Q: What does TASK on r2SCAN geometries give for GaAs (F-43m) with Sb on 3.12% of the As sites (6.9×10²⁰ cm⁻³) (periodic array of neutral dopants, at the undoped r2SCAN lattice, no spin-orbit coupling) (remark: not checked against measurements)?
A: The ratio of free-carrier concentration in the host bands to dopant concentration is 0.00.

Task: estimate the G0W0@ωB97X-D3(BJ)//ωB97X-D3(BJ) result for gaseous Pt(C2H4)(CO)3 (name: tricarbonyl(ethylene)platinum) (remark: not checked against measurements).
Answer: ionisation energy of occupied level 13, counted from the highest, degenerate levels grouped 24.8 eV and ionisation energy of occupied level 14, counted from the highest, degenerate levels grouped 34.8 eV

Q: What does DFT (PBEsol) give for a P_i center in rhombohedral LaAlO3 (No. 167) (lowest-energy structure on the migration pathway) (remark: rough, as the host's stress is far from linear; depends on the cell's size; a rival form or path lies close; not checked against measurements)?
A: The lowest principal elastic dipole moment at charge -1 and E_F = E_v (positive sign: defect expands the lattice) is 25.4 eV, the middle eigenvalue of the elastic dipole tensor, charge state -1, E_F at the valence band maximum (positive for lattice expansion) is 32.9 eV and the most positive principal value of the elastic dipole tensor for charge state -1, Fermi level pinned at the VBM (positive for an expansive defect) is 48.1 eV.

Task: estimate the PBEsol on HSE06 geometries result for an Au_Ti center in tetragonal SrTiO3 (charge -2, spin 1/2, about C1 symmetry, nucleus: Ti with 6 O at 1.84 to 2.07 Å, 3.87 Å from the atom with the most spin) (remark: this charge is never the stable one; some of the distortion may be the host's own).
Answer: site spin magnetisation (Voronoi-cell integration) 0.035 electrons

Q: What does ωB97M-V/SMD//B3LYP-D4 give for the aqueous-phase scission of the Si-C linkage by HF in the Si(OH)3-CH3 cluster representing a low-κ SiCOH dielectric (no extra explicit H2O, [etchant] = 1 M, associative mechanism) (remark: this method missed its lab check)?
A: The ΔG‡(25 °C, largest rise from reactants or any earlier minimum) is 158.1 kJ mol⁻¹, the log10 of the Eyring rate constant per bond (s⁻¹) at 25 °C and 1 M etchant is -14.9 and the dilute-limit log k at 25 °C (k = second-order Eyring rate constant per bond in M⁻¹ s⁻¹) is -14.9.

Q: What does LAK on r2SCAN geometries give for an O atom (bonded to 3 In and 1 Zn; 2.91 Å from the defect) at an O vacancy holding two H (charge +2; as one H on metal and a hydroxyl; the missing O was bonded to 1 In and 2 Ga; nearest metals Ga at 1.9 Å, In at 2.1 Å, Ga at 2.5 Å, In at 3.1 Å and Ga at 3.5 Å) in a-InGaZnO (In:Ga:Zn = 2:3:1) (remark: such values missed their lab check; a learned potential made the glass)?
A: The C_Q (e²qQ/h) of ¹⁷O is -2.09 MHz.

Q: What does binary-encounter-Bethe (BEB) theory on Hartree-Fock orbitals with an ωB97M-V threshold give for gaseous SeBr(NH2) (name: amidobromoselenium) (remark: this method missed its lab check)?
A: The maximum total EI cross section is 10.5 Å².

Task: estimate the HSE06 hybrid DFT result for a Pd_Cd center in sphalerite-type CdTe (remark: a charge may not be stable).
Answer: minimum stable charge state -2 e

Q: What does HSE06 hybrid DFT give for the Al_Si-F_O complex in zircon-type HfSiO4 (charge -1, spin 1/2, about Cs symmetry, nucleus: O with 1 Si at 1.60 Å and 2 Hf at 2.18 to 2.19 Å, 2.18 Å from the atom with the most spin, mean of 2 alike) (remark: this charge is never the stable one)?
A: The ¹⁷O A-tensor eigenvalue of smallest magnitude is 4.14 MHz, the ¹⁷O A-tensor eigenvalue of intermediate magnitude is 9.20 MHz, the ¹⁷O principal hyperfine coupling constant (largest in magnitude) is 9.64 MHz and the core-polarization contribution to the ¹⁷O isotropic hyperfine coupling constant is 0.28 MHz.

Task: estimate the PBEsol ΔSCF on r2SCAN+rVV10 geometries result for a C atom (in a molecule with no bond to the surface; bonded to 2 H, N and C; one of 2 alike) of intact adsorbed SiH3(NEt2) on (101) face of alpha-cristobalite SiO2 carrying 4.9 hydroxyls per square nanometre as single silanols (areal coverage of 0.61 per square nanometer) (remark: its lab check passed, but had no case like this).
Answer: C 1s BE (vs. E_vac of the adsorbate-free surface, one-point calibration to experiment) 291.13 eV

Task: estimate the r2SCAN+rVV10 result for zb-AlN:B,La with B on 8.33% and La on 8.33% of cation sites (fully relaxed Al40B4La4N48 supercell, one special quasi-random structure) (remark: not checked against measurements).
Answer: relative energy with respect to the wurtzite phase 52.3 meV per formula unit

Task: estimate the optB88-vdW//rev-vdW-DF2 result for acac* + CH3CH2OH* → Hacac* + CH3CH2O* on Cu(111) (Hacac: acetylacetone (enol), acac: acetylacetonate) (remark: the same calculation in rev-vdW-DF2 missed its lab check; a lower minimum lies just before the saddle).
Answer: activation barrier with respect to the separately adsorbed reactants 0.05 eV

Q: What does rev-vdW-DF2 with HSE06 band edges give for a Br_S center in cubic ordered ZnSe0.25S0.75 (No. 215) (ordered structure, atoms exchanged with the bulk elements) (remark: not checked against measurements)?
A: The formation energy with the Fermi level at midgap is 0.63 eV and the equilibrium charge state for a mid-gap Fermi level is 1 e.

Q: What does HSE06 on r2SCAN geometries give for the F-43m AlSb host with magnesium incorporated at 3.12% of the aluminum lattice positions (5.4×10²⁰ cm⁻³) (ordered neutral dopants, r2SCAN+rVV10 lattice parameters of the pristine host, spin-orbit coupling neglected) (remark: this method missed its lab check)?
A: The computed doping-induced band gap change between the host-like band edges is -0.040 eV.

Task: estimate the r2SCAN on HSE06 geometries result for the Sc_Hf-W_Hf complex in monoclinic HfO2 (No. 14) (charge -1, spin 1, about C1 symmetry, nucleus: Hf with 7 O at 2.05 to 2.25 Å, 3.41 Å from the atom with the most spin) (remark: hardly checked against measurements for such a metal; the isotropic part lacks core polarization).
Answer: isotropic hyperfine coupling constant of ¹⁷⁷Hf 8.59 MHz and axial part (A∥ − A_iso)/2 of the ¹⁷⁷Hf hyperfine tensor 0.23 MHz

Task: estimate the DD-r2SCAN result for a vacancy of Si next to interstitial H in zinc-blende SiGe (F-43m) (an ordered alloy, net spin 0 μB at charge +1 and 1 μB at charge 0).
Answer: (0/+1) donor level above the valence band 0.07 eV and donor ionization energy (0/+1) 1.02 eV

Q: What does binary-encounter-Bethe (BEB) theory on G0W0 levels//ωB97X-D3(BJ) give for gaseous AlMe(NMe2) (name: (dimethylamido)(methyl)aluminium) (remark: this method missed its lab check)?
A: The maximum total EI cross section is 15.6 Å².

Q: What does PBEsol on r2SCAN geometries give for the model's 45 Ru atoms bonded to twelve Ru in the electrode in a stack of Ru(0001)/amorphous Al2O3/Ru(0001) stack (remark: atoms' shifts narrowly missed their lab check; one small model of the interface; the stack has a lower, rebuilt form)?
A: The mean initial-state Ru 3d BE shift vs. the mean BE inside the electrode is 0.08 eV, the lower end of the range of initial-state Ru 3d XPS shifts relative to the mean line within the electrode is -0.03 eV and the maximum Ru 3d initial-state CLS with respect to the average line position in the electrode interior is 0.17 eV.

Task: estimate the DD-r2SCAN result for the Pt_Si-Se_Si complex in diamond cubic Si (spin-polarized, total moment 0 μB at charge state +2 and 1 μB at charge state +1) (remark: such barriers missed their lab check, and real ones can be far lower).
Answer: Marcus barrier for electron capture in charge state +2 1.16 eV, classical hole capture barrier at charge +1 from the configuration coordinate diagram 0.04 eV and Marcus barrier for hole capture in charge state +1 0.04 eV

Task: estimate the r2SCAN with a full core hole result for an O atom (neighbours Ga at 1.85 Å (which has 4 O), In at 2.10 Å (5 O), In at 2.18 Å (6 O); 3.98 Å from the defect) at an O vacancy (charge +2; the missing O was bonded to 3 Ga; nearest metals Ga at 2.0 Å, Ga at 2.2 Å, Ga at 2.3 Å, Ga at 3.2 Å and In at 3.5 Å) in amorphous In-Ga oxide (In:Ga = 1:1) (remark: such values missed their lab check; a learned potential made the glass).
Answer: shift in the O K-edge absorption threshold with respect to the same atom without the defect 0.36 eV and defect-induced shift of the same atom's O K-edge absorption centroid -0.04 eV

Task: estimate the HSE06 on r2SCAN geometries result for an O atom (bonded to 1 In and 3 Zn; 3.84 Å from the defect) at an O vacancy (charge 0; the missing O was bonded to 1 In, 1 Ga and 2 Zn; nearest metals Ga at 1.4 Å, Zn at 1.6 Å, Zn at 1.7 Å, In at 2.7 Å and Zn at 3.3 Å) in a-InGaZnO (In:Ga:Zn = 5:1:6) (remark: such values missed their lab check; a learned potential made the glass).
Answer: C_Q (e²qQ/h) of ¹⁷O 2.09 MHz

Task: estimate the PBEsol ΔSCF on r2SCAN+rVV10 geometries result for a surface Co atom (bonded to 9 Co, and to C and Co of the adsorbate; level with the adsorbate-free surface's top heavy atom; one of 3 alike) beside the adsorbed product of the step CCTBA → CO* + C11H10Co2O5* (CCTBA dissociates at its Co-C bond) on bare Co(0001) (coverage 1.19 per nm²) (remark: its lab check passed, but had no case like this; the product may have lower forms; about the mean of a spin-split line).
Answer: Co 2p3/2 BE shift from the substrate signal -0.03 eV

Task: estimate the transition-state theory with Eckart tunneling on r2SCAN-D4//ωB97X-D3(BJ) result for the gas-phase abstraction ScCp2Cl + CH3 → ScCp2 + CH3Cl (remark: not checked against measurements).
Answer: log10 of the high-pressure-limit rate constant (cm³ molecule⁻¹ s⁻¹) at 100 °C -30.5, log10 of the high-pressure-limit rate constant (cm³ molecule⁻¹ s⁻¹) at 200 °C -26.0, log10 of the high-pressure-limit rate constant (cm³ molecule⁻¹ s⁻¹) at 300 °C -23.1 and log10 of the high-pressure-limit rate constant (cm³ molecule⁻¹ s⁻¹) at 400 °C -21.2

Task: estimate the r2SCAN+rVV10 result for a 4-atom Fe cluster on TiN(111), with a full layer of F in the places of the next N (lowest heaped or upright form) (remark: an idealized termination).
Answer: d_min(Fe-Fe) in the cluster 2.29 Å, min. distance to a surface fluorine atom 2.08 Å, Q_Bader of the cluster 0.59 e, net spin magnetization of the cluster by Hirshfeld partitioning 13.2 Bohr magnetons and adhesion energy of the cluster to the support, without cluster relaxation energy (positive = attractive) 0.61 eV

Task: estimate the r2SCAN meta-GGA result for dissolved W in Ni2Si (Pnma) (rich limits set by the pure elements or spontaneous vacancies, ignoring other compounds) (remark: this method missed its lab check).
Answer: equilibrium E_a for Ni-vacancy-assisted diffusion from the ground-state site, Ni-rich 3.01 eV and Q (V_Ni mechanism, equilibrium, Si-rich, from the most stable site) 2.02 eV

Task: estimate the DD-r2SCAN result for a B_i center in c-BN (total spin moment of 0 μB in the +1 charge state and 1 μB in the 0 charge state, with a metastable structure in the +1 charge state) (remark: the carrier changes its orbital on the way; one vibration describes it poorly; from an extrapolated curve; such barriers missed their lab check, and real ones can be far lower).
Answer: classical hole capture barrier at charge 0 from the configuration coordinate diagram 1.28 eV

Q: What does r2SCAN on r2SCAN+rVV10 geometries give for intact adsorbed BuSH on monoclinic ZrO2(-111) hydroxylated to 4.5 bridged OH groups/nm² (areal coverage of 0.75 per square nanometer) (remark: at best metastable, as a reacted form is lower; a bond of the surface opens)?
A: The ΔVL on adsorption with respect to the adsorbate-free substrate is -0.17 eV.

Q: What does r2SCAN meta-GGA give for orthorhombic Si2N2O (No. 36) (sinoite-type, axes ordered c < b < a, [100] uniaxial tension, transverse and shear stresses relaxed)?
A: The lateral strain normal to both the tensile axis and [010] at 1% elongation is -0.1 %, the lateral strain normal to both the tensile axis and [010] at 2.5% elongation is -0.3 %, the lateral strain normal to both the tensile axis and [010] at 5% elongation is -0.7 %, the lateral strain normal to both the tensile axis and [010] at 7.5% elongation is -1.1 %, the lateral strain normal to both the tensile axis and [010] at 10% elongation is -1.4 % and the lateral strain normal to both the tensile axis and [010] at 12.5% elongation is -1.8 %.

Task: estimate the CCSD(T)//ωB97X-D3(BJ) result for the gas-phase dissociative ionization e⁻ + SiMe2(NHtBu) → SiMe2 + NHtBu⁺ (rearranged) + 2 e⁻ (remark: not checked against measurements).
Answer: reaction threshold energy from thermochemistry at 0 K 8.21 eV

Task: estimate the DFT-LDA result for rock-salt GaN co-doped with 8.33 at.% Zn and 8.33 at.% Ge (cation basis) (fully relaxed Ga40Zn4Ge4N48 supercell, one special quasi-random structure) (remark: the same calculation in HSE06 missed its lab check).
Answer: computed band gap E_g (counting any defect levels) 0.29 eV

Q: What does rev-vdW-DF2 give for the surface reaction Al(C2H5)3(a) → Al(C2H5)2(a) + C2H5(a) on Al-terminated Al3Ta(110) with Br preadsorbed at 5.7 atoms nm⁻² (slab area 1.4 × 10⁻¹⁴ cm² per cell) (remark: this method missed its lab check on clean surfaces' barriers; the barrier may be far too high, as the path may not begin at the reactant's lowest pose; the layer rearranges into a higher form than its reference, and a lower one may exist; only an estimate, as no saddle converged; it binds differently on the clean surface; the clean surface's value is doubtful)?
A: The coverage-induced shift of the transition-state energy from its clean-surface value, both relative to the gas phase is 0.56 eV.

Task: estimate the r2SCAN meta-GGA result for an Au_Ti center in rutile TiO2 (net moment 1 μB in the 0 state and 0 μB in the -1 state, metastable atomic configuration in the 0 and -1 states) (remark: one charge is never the lowest (negative U); depends on the cell's size; a lower state was found; such barriers missed their lab check, and real ones can be far lower).
Answer: classical barrier to electron trapping by the defect in charge state 0, from configuration-coordinate curves 0.07 eV and Marcus barrier for electron capture in charge state 0 0.04 eV